[HSE06 + a hydrogenic model with r²SCAN's band mass] rock-salt lead selenide in Fm-3m, cubic, interstitial Na atom (Na_i) (remark: a lower state may be missing; spin-orbit coupling matters here, and is left out; this method missed its lab check): (+/0) thermodynamic transition level above the valence band edge = 0.72 eV, (+/0) thermodynamic transition level below the conduction band edge = 0.00 eV
[r²SCAN+rVV10 + spin-orbit coupling] Nb on W's site beside C on S's site in free-standing monolayer 2H-WS2 (remark: such values missed their lab check): (+/0) thermodynamic transition level above the valence band edge = -0.36 eV, (+/0) thermodynamic transition level below the conduction band edge = 2.07 eV, (+1/0) charge transition level relative to the vacuum level = -6.08 eV, (0/-) thermodynamic transition level above the valence band edge = 0.50 eV, (0/-) thermodynamic transition level below the conduction band edge = 1.21 eV, (0/-1) charge transition level relative to the vacuum level = -5.22 eV
[DD-r²SCAN] sinoite (disilicon dinitride oxide), Sb substituting for Si (Sb_Si), N↑ − N↓ equivalent to 1 μB at q = -2 and 0 μB at q = -3, higher-lying local minimum at q = -2 (remark: one charge is never the lowest (negative U); the same atoms are lower as another defect): (2-/3-) thermodynamic transition level above the valence band edge = 6.22 eV, (2-/3-) thermodynamic transition level below the conduction band edge = 1.83 eV
[DD-RSH-CAM] MgAl2O4 spinel in Fd-3m, interstitial Pd (remark: a lower state may be missing; less sure for a partly filled d or f shell; the host's gap may be too wide; this method missed its lab check): (3+/2+) thermodynamic transition level above the valence band edge = 2.62 eV, (3+/2+) thermodynamic transition level below the conduction band edge = 6.61 eV, (2+/+) thermodynamic transition level above the valence band edge = 4.31 eV, (2+/+) thermodynamic transition level below the conduction band edge = 4.92 eV, (+/0) thermodynamic transition level above the valence band edge = 5.83 eV, (+/0) thermodynamic transition level below the conduction band edge = 3.40 eV
[HSE06] rhombohedral barium titanate in R3m, rhombohedral, interstitial Mo atom (Mo_i) (remark: a lower state may be missing; less sure for a partly filled d or f shell; a charge may not be stable; the host's gap is unsure; the guest may have taken a host atom's site; this method missed its lab check): (5+/4+) thermodynamic transition level above the valence band edge = 2.29 eV, (5+/4+) thermodynamic transition level below the conduction band edge = 1.87 eV, (4+/3+) thermodynamic transition level above the valence band edge = 2.61 eV, (4+/3+) thermodynamic transition level below the conduction band edge = 1.55 eV, (3+/2+) thermodynamic transition level above the valence band edge = 2.62 eV, (3+/2+) thermodynamic transition level below the conduction band edge = 1.54 eV
[DD-RSH-CAM + a hydrogenic model with r²SCAN's band mass] alpha-tin monoxide in P4/nmm, tetragonal, interstitial B atom (B_i) (remark: an unsure finite-size correction; a lower state may be missing; the host's gap may be too wide; this method missed its lab check): (+/0) thermodynamic transition level above the valence band edge = 0.55 eV
[G0W0 from r²SCAN + r²SCAN relaxation energies] zircon (ZrSiO4), S substituting for O (S_O) (remark: the host's gap may be too narrow; not converged with the cell's size; not checked against measurements): (2+/0) thermodynamic transition level above the valence band edge = 1.97 eV
[r2SCAN] polar orthorhombic hafnium oxide in Pca21, orthorhombic, Mg substituting for Hf paired with Ti substituting for Hf (Mg_Hf–Ti_Hf), ground-state configuration in each charge state (remark: the pair may not be bound; its two charges lie on unlike sites or axes; not checked against measurements): (2-/3-) thermodynamic transition level above the valence band edge = 3.74 eV, pressure coefficient of ε(-2/-3) − EV = 29 meV/GPa, pressure coefficient of the depth of the (-2/-3) charge transition level below the conduction band edge = -18 meV/GPa
[DD-RSH-CAM] BN in F-43m, Ce on B's site (remark: not converged with the cell's size; less sure for a partly filled d or f shell; not checked against measurements): (+/0) thermodynamic transition level above the valence band edge = 4.21 eV, (+/0) thermodynamic transition level below the conduction band edge = 2.33 eV
[r²SCAN+rVV10 + spin-orbit coupling] N adsorbed on free-standing single-layer WSi2N4 (remark: an unsure charge correction; such values missed their lab check): (-/2-) thermodynamic transition level above the valence band edge = 2.46 eV, (-/2-) thermodynamic transition level below the conduction band edge = -0.23 eV, (-1/-2) charge transition level relative to the vacuum level = -2.76 eV
[r²SCAN+rVV10 with HSE06 band edges] stibnite antimony trisulfide in Pnma, orthorhombic, Sn substituting for S (Sn_S), Wyckoff position 4c, coordinated by 3 Sb at an average distance of 2.75 Å: (4+/2+) thermodynamic transition level above the valence band edge = 0.84 eV, (4+/2+) thermodynamic transition level below the conduction band edge = 0.99 eV, (2+/0) thermodynamic transition level above the valence band edge = 0.87 eV, (2+/0) thermodynamic transition level below the conduction band edge = 0.96 eV, (0/2-) thermodynamic transition level above the valence band edge = 1.42 eV, (0/2-) thermodynamic transition level below the conduction band edge = 0.41 eV
[dielectric-dependent range-separated hybrid r²SCAN] Nb on W's site beside O on Se's site in free-standing monolayer 2H-WSe2 (remark: such values missed their lab check): (0/-) thermodynamic transition level above the valence band edge = 0.86 eV, (0/-) thermodynamic transition level below the conduction band edge = 1.72 eV, (0/-1) charge transition level relative to the vacuum level = -4.91 eV
[dielectric-dependent range-separated hybrid r²SCAN] zinc atom replacing hafnium in a free-standing 1T-HfS2 monolayer (remark: one charge is never the lowest in HSE06 (negative U); such values missed their lab check): (0/-) thermodynamic transition level above the valence band edge = 1.78 eV, (0/-) thermodynamic transition level below the conduction band edge = 1.28 eV, (0/-1) charge transition level relative to the vacuum level = -5.72 eV, (-/2-) thermodynamic transition level above the valence band edge = 1.26 eV, (-/2-) thermodynamic transition level below the conduction band edge = 1.80 eV, (-1/-2) charge transition level relative to the vacuum level = -6.24 eV
[DD-RSH-CAM] cubic yttrium oxide in Ia-3, cubic, interstitial Co atom (Co_i) (remark: a lower state may be missing; less sure for a partly filled d or f shell; the host's gap may be too wide; this method missed its lab check): (3+/2+) thermodynamic transition level above the valence band edge = 1.35 eV, (3+/2+) thermodynamic transition level below the conduction band edge = 5.73 eV, (2+/+) thermodynamic transition level above the valence band edge = 4.89 eV, (2+/+) thermodynamic transition level below the conduction band edge = 2.19 eV
[r2SCAN] m-zirconia, Zr self-interstitial (Zr_i), spin-polarized, total moment 0 μB at charge state +2 and 1 μB at charge state +1 (remark: this method missed its lab check): (2+/+) thermodynamic transition level above the valence band edge = 3.22 eV, (2+/+) thermodynamic transition level below the conduction band edge = 0.93 eV
[HSE06] an adatom of Sc on free-standing monolayer 2H-MoTe2 (remark: the same atoms are lower as another defect; such values missed their lab check): (+/0) thermodynamic transition level above the valence band edge = 0.88 eV, (+/0) thermodynamic transition level below the conduction band edge = 0.69 eV, (+1/0) charge transition level relative to the vacuum level = -4.33 eV
[PBEsol on r²SCAN geometries] an extra Ir atom in amorphous ZnSnO3, mean over cells' lowest sites (remark: not checked against measurements; a learned potential made the glass; an electronic state is unsure; a charge between them is left out, as it didn't stay on the guest; inside a band): (3+/-) thermodynamic transition level above the valence band edge = 1.08 eV
[HSE06] K adsorbed on free-standing single-layer GaSe (remark: a shallow level, mostly set by the cell's size; depends on the cell's size; such values missed their lab check): (+/0) thermodynamic transition level above the valence band edge = 2.46 eV, (+/0) thermodynamic transition level below the conduction band edge = 0.39 eV, (+1/0) charge transition level relative to the vacuum level = -3.85 eV
[r2SCAN] Si-rich a-SiN:H (13% H) containing one added Ti atom, most stable site in each amorphous cell, cell-averaged (remark: not checked against measurements; the glass is a bond-switching model; the guest binds to a flaw of the glass in some cells; charge or spin leaves the guest in some cells; an electronic state is unsure; inside a band): (4+/3+) thermodynamic transition level above the valence band edge = -1.17 eV
[r2SCAN] 4H-silicon carbide in P63mc, hexagonal, C antisite on the Si site paired with Mg substituting for Si (C_Si–Mg_Si), one Si(h) and one Si(k) site, total magnetic moment 2 μB in charge state 0 and 1 μB in charge state -1, metastable configuration for charge -1 (remark: the spin is unsure; this method missed its lab check): (0/-) thermodynamic transition level above the valence band edge = 0.49 eV, (0/-) thermodynamic transition level below the conduction band edge = 2.12 eV
[HSE06] MgZnO2 in Pmc21, Cr on Zn's site, an ordered alloy (remark: less sure for a partly filled d or f shell; the host's gap may be too narrow; this method missed its lab check): (2+/+) thermodynamic transition level above the valence band edge = 1.68 eV, (2+/+) thermodynamic transition level below the conduction band edge = 2.19 eV, (+/0) thermodynamic transition level above the valence band edge = 3.32 eV, (+/0) thermodynamic transition level below the conduction band edge = 0.55 eV
[DD-RSH-CAM] YAG (YAG), Se substituting for O (Se_O) (remark: an unsure finite-size correction; the carriers may be the host's own; a charge may not be stable; the host's gap may be too wide): (6+/4+) thermodynamic transition level above the valence band edge = 1.80 eV, (6+/4+) thermodynamic transition level below the conduction band edge = 6.28 eV
[r²SCAN with HSE06 band edges] ordered Hf0.5Zr0.5O2 in P-1, triclinic, interstitial Pd atom (Pd_i), ordered alloy (remark: a lower state may be missing; less sure for a partly filled d or f shell; an unsure finite-size correction; the host's gap may be too narrow): (3+/2+) thermodynamic transition level above the valence band edge = 0.52 eV, (3+/2+) thermodynamic transition level below the conduction band edge = 4.86 eV
[HSEsol] rutile tin dioxide, Nb substituting for Sn paired with Zn substituting for Sn (Nb_Sn–Zn_Sn), ground-state configuration in each charge state (remark: not checked against measurements): (0/-) thermodynamic transition level above the valence band edge = 0.81 eV, pressure coefficient of ε(0/-1) − EV = -2 meV/GPa, pressure coefficient of the depth of the (0/-1) charge transition level below the conduction band edge = 56 meV/GPa